According to PBEsol on r²SCAN+rVV10 geometries, a (110)-cut slab of B1-AlN (Fm-3m) with 10 cationic layers and vacuum on both sides (2×2 cell, with 2 HF taken up on each face per 46 Å² cell) (remark: not checked against measurements; sensitive to the arrangement of H) has an absolute vacuum-level difference between the two surfaces of 0.00 eV.
At the PBEsol on r²SCAN+rVV10 geometries level, an unsupported 6-cation-layer Hf0.5Zr0.5O2 (010) slab cleaved from the antipolar Pbca phase (indexed on a 10.0 × 5.2 × 5.1 Å cell, Hf and Zr in alternate planes, at -3% biaxial strain, bare) (remark: not checked against measurements) shows an absolute vacuum-level difference between the two surfaces of 0.01 eV.
According to r²SCAN+rVV10, an isolated slab of 6 cation layers cleaved from bulk rutile TiO2 (P42/mnm) along the (100) plane (2×2 cell, with 5 HF taken up on each face per 54 Å² cell) (remark: not checked against measurements; some molecules are loosely bound and turn easily; sensitive to the arrangement of H) has an absolute vacuum-level difference between the two surfaces of 0.01 eV and an ionization energy shift with respect to the bare film (referenced to the bulk band edge, average of both faces) of -0.51 eV.
According to r²SCAN+rVV10, a free-standing (11-20) film of 8 cation layers cut from hexagonal (P-3m1) La2O3 (indexed on a 3.9 × 3.9 × 6.1 Å cell, with 4 H2O taken up on each face per 41 Å² cell) (remark: not checked against measurements; some molecules are loosely bound and turn easily; sensitive to the arrangement of H) has an absolute vacuum-level difference between the two surfaces of 0.18 eV and an ionization energy shift with respect to the bare film (referenced to the bulk band edge, average of both faces) of 1.16 eV.
At the PBEsol on r²SCAN+rVV10 geometries level, an M-phase (P21/c) HfO2 (-111) film with 3 layers of metal ions and vacuum on both sides (with 4 H2O taken up on each face per 44 Å² cell) (remark: not checked against measurements; some molecules are loosely bound and turn easily; sensitive to the arrangement of H) shows an absolute vacuum-level difference between the two surfaces of 0.00 eV.
At the PBEsol on r²SCAN+rVV10 geometries level, a Pca2_1 ZrO2 (010) slab in vacuum (6 cation layers) (polar axis c, with 2 HF taken up on each face per 27 Å² cell) (remark: not checked against measurements; sensitive to the arrangement of H) shows an absolute vacuum-level difference between the two surfaces of 0.00 eV.